formula & case & theory & remark & ⁷¹Ga quadrupolar coupling constant C_Q [MHz] \\
\hline
InGaZnO$_{4}$ in the amorphous phase & Ga atom (bonded to 5 O; 3.91 Å from the defect) at an O vacancy holding one H (charge +1; as H on metal; the missing O was bonded to 3 In and 1 Zn; nearest metals Zn at 1.8 Å, In at 2.2 Å, In at 2.3 Å, In at 2.5 Å and Zn at 3.0 Å) & LAK on r²SCAN geometries & such values missed their lab check; a learned potential made the glass & 11.1 \\